DFT results

At the DFT (r2SCAN) level, Mn2TcO6 (space group P-31m) shows a maximum on-site magnetic moment of 2.38 μB, a net magnetization of 0.00 T and an energy by which FM order is favored over the best competing order of -88 meV per magnetic atom.
At the DFT (r2SCAN) level, As2Au2CaSr (space group No. 51) shows a modulus of rigidity (G) of 33 GPa and a Young's modulus E of 85 GPa.
According to DFT (r2SCAN), Sr2MgGe2O7 (space group P-421m) has a magnetization M of 0.00 μB/atom.
According to r²SCAN+U, Fe2O9W2 (space group No. 36) has a cell volume per atom of 14.0 A^3/atom.
At the the RPA on formation and cohesion (on r²SCAN's orbitals) level, CaMg2Pd (space group No. 63) shows a RPA atomization energy per atom of 2.43 eV atom⁻¹ and a compound formation energy from RPA total energies of -0.46 eV atom⁻¹.
According to r²SCAN+rVV10, Zr2Te3F2 (space group P21) has a cell volume per atom of 25.2 A^3/atom.
At the DFT (r2SCAN) level, the IrMoO6 (101) surface (space group No. 14) shows a surface energy γ of 0.61 J m-2.
At the r²SCAN+U+rVV10 level, NiO5Sn2 (space group No. 194) shows a ΔEf of -1.50 eV atom⁻¹.
At the DFT (r2SCAN) level, Fe6NNi2 (space group No. 123) shows a cell volume per atom of 11.3 A^3/atom.
According to r²SCAN+rVV10, the MnNiSi2Ti2 (110) surface (space group No. 31) has an electron work function of 4.15 eV.
At the DFT (r2SCAN) level, the (11-1) surface of V(AsO3)(O2) (space group Cc) shows a surface energy γ of 0.25 J m-2.
At the r²SCAN+rVV10 level, NbPdS3 (space group No. 12) shows a ΔEf of -0.82 eV atom⁻¹.
At the DFT (r2SCAN) level, Nb2Cr4C3 (space group C2/m) shows a computed bandgap of 0.00 eV.
According to r²SCAN+rVV10, F4GaH (space group No. 14) has a computed smallest direct band-gap energy Eg,dir of 6.44 eV.
According to DFT (r2SCAN), FeHfMnN3 (space group No. 8) has a crystal density of 7.77 g/cm3, an E_compound − E_competing phases of 30 meV per atom and an E_coh of 5.70 eV atom⁻¹.
At the r²SCAN+U level, BaCo2O5Ru (space group No. 8) shows a cell volume per atom of 13.0 A^3/atom.